Formula & Symmetry & System & Functional & Remark & γ$_{surf}$ [J/m²] & experimental value \\
\hline
CaYPt$_4$Sn$_2$ & P-6m2 & (11-20) surface plane, 6.8 Å film & HSE06 hybrid DFT & doubtful: it includes the strain energy of another functional's geometry & 1.19 & - \\
scheelite-type LiBiF$_4$ & - & (101) surface plane, 4.8 Å film & DFT-LDA & doubtful: it includes the strain energy of another functional's geometry & 0.99 & - \\
Fe & Fm-3m & (001) surface plane, 10.2 Å film & MEAM (force field) & - & 2.35 & Fe (δ, Im-3m): mean surface energy = 2.22 J/m² (high temperature, printed temperature unit doubtful) \\
Rb$_2$N$_3$I & P4/mbm & (100) surface plane, 15.5 Å film & MS1 & doubtful: it includes the strain energy of another functional's geometry & 0.15 & - \\
FePd$_3$ & R-3m & (11-20) surface plane, 4.1 Å film & r2SCAN meta-GGA & - & 1.81 & - \\
MgSi$_2$O$_5$ & Cmcm & (001) surface plane, 4.8 Å film & r2SCAN meta-GGA & - & 0.99 & - \\
Sc$_2$NiAg & P4/mmm & (110) surface plane, 4.5 Å film & HSE06 hybrid DFT & doubtful: it includes the strain energy of another functional's geometry & 1.16 & - \\
Ni$_3$AuSn$_6$ & R-3m & (11-20) surface plane, 8.5 Å film & DFT (PBEsol) & - & 0.91 & - \\